Compound  Symmetry  Case  Theory  Remark  Result
boron monoarsenide  No. 216  Sb_As at the (111) CTB, a rotation twin, charge 0  r2SCAN (VASP)  -  relaxation volume far from the fault 8.2 Å^3
gaseous Cu(OiPr)⁺  -  doublet, cation of: isopropoxocopper  ωB97X-D3(BJ)  -  Cu-O internuclear distance 1.883 Å
dissociation of adsorbed Cp into adsorbed cyclo[CCHCHCHCH] and an adsorbed H atom on Mo(111)  -  -  rev-vdW-DF2  -  C-H separation at the saddle point for the dissociating bond 1.58 Å; magnitude of the imaginary frequency at the transition state in the rigid-slab approximation 1050 cm^-1; Bader charge on the adsorbate in the transition state (net) -0.88 e; ZPVE correction to the forward barrier height -0.17 eV
indium(III) phosphide  No. 216  APB on (110), after sliding sideways from the ideal structure, under 3% compressive strain along the plane's normal, counting the work against that constant stress  r2SCAN  not checked against measurements  fault energy per unit area 476 mJ/m²
Lu₂CoGa₈  No. 123  r2SCAN structure  LAK + Boltzmann transport with a constant mean free path  not checked against measurements  transverse Lorentz-force magnetoresistance Δρ/ρ (mean over three axes, B × MFP = 100 T nm) 2.5 %; transverse Lorentz-force magnetoresistance Δρ/ρ (mean over three axes, B × MFP = 1000 T nm) 50 %; three-axis-averaged longitudinal orbital magnetoresistance at Bλ = 100 T·nm 1.1 %; three-axis-averaged longitudinal orbital magnetoresistance at Bλ = 1000 T·nm 11 %
clean RuAl(110)  -  surface Ru atom (bonded to 6 Al and 4 Ru, and to F of the adsorbate; 0.1 Å above the adsorbate-free surface's top heavy atom) beside intact adsorbed CF3, coverage 1.00 per nm²  r2SCAN+rVV10  at best metastable, as a reacted form is lower  shortest Ru-Al bond distance 2.57 Å; maximum bond distance r_max(Ru–Al) 2.61 Å; smallest bonded Ru–Ru distance 2.91 Å; longest Ru–Ru bond length 3.03 Å; ruthenium–fluorine bond distance to the adsorbate 2.37 Å
F on O's site in amorphous In-Ga oxide (In:Ga = 1:2)  -  at an O site originally bonded to Ga at 1.88 Å, Ga at 1.94 Å, Ga at 2.03 Å, Ga at 2.07 Å, Fermi level at the conduction band minimum, against ½F2 and ½O2  HSE06 (relaxed in HSE06)  a learned potential made the glass; not checked against measurements; one site in one model; includes a lasting rearrangement of the glass  E_f (q = -1) 0.76 eV
crystalline LaF₃  P-3c1  etch reaction LaF3(s) + N2H4(g) → LaF3(N2H4)(g)  RPBE//r2SCAN+rVV10  only r2SCAN+rVV10 has a lab check's verdict  overall reaction energy, normalized per atom removed 1.64 eV
the gas-phase reaction SnCl3(OSiH3) → SnCl3 + OSiH3  -  -  a collision-limit estimate on CCSD(T)//PBE0-D3(BJ)  not checked against measurements  log10 of the upper limit to the high-pressure-limit rate constant (s⁻¹) at 200 °C -23.8; log10 of the upper limit to the high-pressure-limit rate constant (s⁻¹) at 300 °C -16.4; log10 of the upper limit to the high-pressure-limit rate constant (s⁻¹) at 400 °C -11.2
clean C54-TiSi₂(001) slab  -  Si atom (bonded to 4 Cl) of intact adsorbed SiCl4, coverage 0.64 per nm²  r2SCAN ΔSCF on r2SCAN+rVV10 geometries  not checked against measurements; the thin slab distorts; the surface is metastable, as it has a lower form; at best metastable, as a reacted form is lower  Si 2p3/2 binding energy shift relative to Si bonded to 4 Cl in gas-phase SiCl₄, with the work function of the adsorbate-free surface added -2.93 eV; initial-state (IS) shift of the Si 2p3/2 core-electron binding energy from that of Si attached to 4 Cl in gaseous SiCl₄, corrected by adding the adsorbate-free surface's work function 0.78 eV; core-hole relaxation component of the silicon 2p3/2 binding energy shift relative to Si bonded to 4 Cl in an isolated SiCl₄ molecule, vacuum-aligned by adding the work function of the adsorbate-free slab -3.71 eV
Pt in place of one Ni atom 3.8 Å below the Ni-terminated δ-Ni2Si(100) surface  -  axes b < a < c  rev-vdW-DF2  -  height h of Pt above the top atoms of the bare surface -3.71 Å; Pt displacement from the ideal lattice site 0.06 Å; minimum Pt–Si interatomic distance 2.37 Å; minimum Pt–Ni interatomic distance 2.64 Å; net charge on platinum (Bader partitioning) -1.30 e; maximum displacement of the host atoms 0.17 Å
CaPd5  P6/mmm  r2SCAN structure  LAK + Boltzmann transport with a constant mean free path  not checked against measurements  transverse Lorentz-force magnetoresistance Δρ/ρ (mean over three axes, B × MFP = 100 T nm) 2.1 %; transverse Lorentz-force magnetoresistance Δρ/ρ (mean over three axes, B × MFP = 1000 T nm) 43 %; three-axis-averaged longitudinal orbital magnetoresistance at Bλ = 100 T·nm 1.0 %; three-axis-averaged longitudinal orbital magnetoresistance at Bλ = 1000 T·nm 17 %
a-HfO₂ with a surface OH coverage of 6.7 per nm²  -  tetrakis(dimethylamido)hafnium adsorbed on a full inhibitor layer of ethanol (bound by EtOH + OH* → C2H5O* + H2O; 5.9 per nm²), 1.19 nm² cell, gas at 10 Pa  transition-state theory on ωB97M-V//r2SCAN+rVV10  not checked against measurements; one patch of a glass that a learned potential made; with estimated vibrations  log10 of the equilibrium fractional coverage of the molecular (non-dissociated) precursor state at 250 °C, ignoring its reactions -6.7
amorphous In-Ga-Zn oxide (In:Ga:Zn = 5:1:6)  -  O atom (of those within 4 Å) whose 1s level changes most at an O vacancy (charge 0)  LAK ΔSCF on r2SCAN geometries  not checked against measurements; a learned potential made the glass; some sites may ionize in a larger cell; some sites include a lasting rearrangement of the glass  mean shift in O 1s core-electron binding energy (ΔCEBE) across 15 sites, measured from the oxygen average in the defect-free film 0.06 eV; lowest of 15 site-resolved oxygen 1s binding-energy shifts, with the oxygen mean in the defect-free film taken as zero -1.30 eV; O 1s chemical shift with respect to the average O 1s binding energy in the defect-free film, highest of 15 sites 0.85 eV; 1-sigma scatter of the oxygen 1s core-electron binding energy shift (ΔCEBE) across 15 sites 0.51 eV
B-Nb2O5  C2/c  Mo on Nb's site  HSE06  -  most positive stable charge 1 e
ordered In₀.₇₅Al₀.₂₅As  No. 215  Si interstitial defect, an ordered alloy  DD-RSH-CAM  a lower state may be missing; a further charge may be stable; this method missed its lab check  lowest value of q among the stable charge states 0.00 e